Crystal, System, Method, Remark, ¹³C isotropic hyperfine parameter a_iso [MHz], Anisotropic ¹³C HFC A_aniso (A∥ = A_iso + 2A_aniso) [MHz], Voronoi spin population of the atom [electrons]
4H-CSi, "boron–fluorine defect pair (B_C–F_i), 4H polytype, charge -1, spin 1/2, on the quasi-cubic site of C, about Cs symmetry, nucleus: C with 4 Si at 1.87 to 1.89 Å, 3.02 Å from the atom with the most spin, mean of 2 alike", PBEsol on HSE06 geometries, this charge is never the stable one, 9.92, 3.57, 0.033